Task: estimate the r2SCAN result for Be on Ga's site next to P on N's site in wurtzite GaN (P63mc) (charge +1, atom: N with 1 Be at 1.73 Å, 1 P at 1.89 Å and 2 Ga at 2.04 to 2.05 Å, 1.7 Å from the defect).
Answer: N Bader charge q (ground state) -1.73 e and change in N Bader charge relative to the perfect crystal -0.12 e

Q: What does r2SCAN on r2SCAN+rVV10 geometries give for a surface N atom (bonded to 3 Si, and to Mg of the adsorbate; 1.6 Å below the adsorbate-free surface's top heavy atom) beside adsorbed MgCp2 (with a ligand detached from its metal) on bare (0001) β-Si₃N₄ (θ = 0.67 nm⁻²) (remark: the surface is metastable, as it has a lower form; partly dissociated, with a bond stretched by over 18%; at best metastable, as a reacted form is lower)?
A: The ground-state QTAIM charge of N is -2.32 e and the N Bader charge (core-hole state, incl. hole charge) is -1.75 e.

Task: estimate the r2SCAN result for Ca on Al's site next to a vacancy of N in wurtzite AlN (P63mc) (charge -2, atom: N with 3 Al at 1.82 to 1.84 Å and 1 Ca at 2.23 Å, 2.2 Å from the defect) (remark: the vacancy's electrons may be shared out unevenly).
Answer: N Bader charge q (ground state) -2.32 e and change in N Bader charge relative to the perfect crystal 0.08 e